DFT results

At the r²SCAN level, intermetallic La2GaAl2 (space group C2/m, #12) shows an average net Bader charge per La atom of 1.26 e, an average net Bader charge per Ga atom of -1.96 e and an average net Bader charge per Al atom of -0.28 e. At the r²SCAN level, TaNb2Fe (space group I4/mmm) shows an average net Bader charge per Ta atom of 0.25 e, an average net Bader charge per Nb atom of 0.25 e and an average net Bader charge per Fe atom of -0.75 e. According to r²SCAN, intermetallic Cu2Au8Ga (space group C2/m, #12) has an average net Bader charge per Cu atom of 0.41 e, an average net Bader charge per Au atom of -0.20 e and an average net Bader charge per Ga atom of 0.76 e. At the r2SCAN+rVV10 level, SrHgRe2O8 (space group C2/m) shows an average net Bader charge per Sr atom of 1.72 e, an average net Bader charge per Hg atom of 0.10 e, an average net Bader charge per Re atom of 2.95 e and an average net Bader charge per O atom of -0.97 e.